{"compound": "BaY5Bi6", "space_group": "C2/m", "method": "r2SCAN+rVV10", "Ba 5d PDOS at E_F (states/eV/Ba atom)": 0.15, "Y 4d PDOS at E_F (states/eV/Y atom)": 0.14, "Bi 6s PDOS at E_F (states/eV/Bi atom)": 0.002, "Bi 6p PDOS at E_F (states/eV/Bi atom)": 0.30}
{"compound": "monoclinic La₆Sn₂BiTe₃", "space_group": "C2/m", "method": "r2SCAN+rVV10", "La 5d PDOS at E_F (states/eV/La atom)": 0.35, "La 4f PDOS at E_F (states/eV/La atom)": 0.050, "Sn 5s PDOS at E_F (states/eV/Sn atom)": 0.001, "Sn 5p PDOS at E_F (states/eV/Sn atom)": 0.12, "Bi 6s PDOS at E_F (states/eV/Bi atom)": 0.001, "Bi 6p PDOS at E_F (states/eV/Bi atom)": 0.062}
{"compound": "tetragonal Co₁₄NiIr", "space_group": "P4/mmm", "method": "r²SCAN", "Co 3d PDOS at E_F (states/eV/Co atom)": 0.64, "Ni 3d PDOS at E_F (states/eV/Ni atom)": 0.86, "Ir 5d PDOS at E_F (states/eV/Ir atom)": 0.55}
{"compound": "orthorhombic Sc₃Ta₃Ru₁₀B₄", "space_group": "Amm2", "method": "r²SCAN", "Sc 3d PDOS at E_F (states/eV/Sc atom)": 0.46, "Ta 5d PDOS at E_F (states/eV/Ta atom)": 0.42, "Ru 4d PDOS at E_F (states/eV/Ru atom)": 0.68, "B 2p PDOS at E_F (states/eV/B atom)": 0.23}
{"compound": "tetragonal TiNbMo", "space_group": "I4mm", "method": "r²SCAN", "Ti 3d PDOS at E_F (states/eV/Ti atom)": 1.26, "Nb 4d PDOS at E_F (states/eV/Nb atom)": 1.12, "Mo 4d PDOS at E_F (states/eV/Mo atom)": 1.10}
{"compound": "tetragonal Ca₅AuZn₂", "space_group": "I4/mcm", "method": "r²SCAN", "Ca 3d PDOS at E_F (states/eV/Ca atom)": 0.75, "Au 5d PDOS at E_F (states/eV/Au atom)": 0.038, "Zn 3d PDOS at E_F (states/eV/Zn atom)": 0.007}
{"compound": "monoclinic Sc₄Hf₂Sn₃N₃", "space_group": "C2/c", "method": "r²SCAN", "Sc 3d PDOS at E_F (states/eV/Sc atom)": 0.43, "Hf 5d PDOS at E_F (states/eV/Hf atom)": 0.55, "Sn 5s PDOS at E_F (states/eV/Sn atom)": 0.025, "Sn 5p PDOS at E_F (states/eV/Sn atom)": 0.23, "N 2p PDOS at E_F (states/eV/N atom)": 0.046}
{"compound": "orthorhombic LaYNiCu", "space_group": "Amm2", "method": "r²SCAN", "La 5d PDOS at E_F (states/eV/La atom)": 1.09, "La 4f PDOS at E_F (states/eV/La atom)": 0.13, "Y 4d PDOS at E_F (states/eV/Y atom)": 1.17, "Ni 3d PDOS at E_F (states/eV/Ni atom)": 0.29, "Cu 3d PDOS at E_F (states/eV/Cu atom)": 0.089}
{"compound": "trigonal V₆WAl₂", "space_group": "P3̄1m", "method": "r²SCAN", "V 3d PDOS at E_F (states/eV/V atom)": 1.29, "W 5d PDOS at E_F (states/eV/W atom)": 0.49, "Al 3p PDOS at E_F (states/eV/Al atom)": 0.24}
{"compound": "trigonal ordered NbSe₁.₅S₀.₅", "space_group": "P3m1", "method": "r2SCAN+rVV10", "Nb 4d PDOS at E_F (states/eV/Nb atom)": 0.88, "Se 4p PDOS at E_F (states/eV/Se atom)": 0.088, "S 3p PDOS at E_F (states/eV/S atom)": 0.21}
{"compound": "Pd5AgP", "space_group": "P4/mmm", "method": "r²SCAN", "Pd 4d PDOS at E_F (states/eV/Pd atom)": 0.27, "Ag 4d PDOS at E_F (states/eV/Ag atom)": 0.15, "P 3p PDOS at E_F (states/eV/P atom)": 0.41}
{"compound": "orthorhombic Mg₈Pd₂Sn", "space_group": "Imm2", "method": "r²SCAN", "Pd 4d PDOS at E_F (states/eV/Pd atom)": 0.078, "Sn 5s PDOS at E_F (states/eV/Sn atom)": 0.034, "Sn 5p PDOS at E_F (states/eV/Sn atom)": 0.39}
{"compound": "MnSbO", "space_group": "P4/nmm", "method": "r2SCAN+rVV10", "Mn 3d PDOS at E_F (states/eV/Mn atom)": 0.21, "Sb 5s PDOS at E_F (states/eV/Sb atom)": 0.039, "Sb 5p PDOS at E_F (states/eV/Sb atom)": 0.37, "O 2p PDOS at E_F (states/eV/O atom)": 0.12}
{"compound": "orthorhombic Ni₈AlGe₂", "space_group": "Immm", "method": "r²SCAN", "Ni 3d PDOS at E_F (states/eV/Ni atom)": 0.55, "Al 3p PDOS at E_F (states/eV/Al atom)": 0.19, "Ge 4s PDOS at E_F (states/eV/Ge atom)": 0.042, "Ge 4p PDOS at E_F (states/eV/Ge atom)": 0.21}
{"compound": "TaW", "space_group": "Imma", "method": "r²SCAN", "Ta 5d PDOS at E_F (states/eV/Ta atom)": 0.65, "W 5d PDOS at E_F (states/eV/W atom)": 0.47}
{"compound": "tetragonal Ti₄CrRh₃", "space_group": "P4/mmm", "method": "r²SCAN", "Ti 3d PDOS at E_F (states/eV/Ti atom)": 0.82, "Cr 3d PDOS at E_F (states/eV/Cr atom)": 0.68, "Rh 4d PDOS at E_F (states/eV/Rh atom)": 0.58}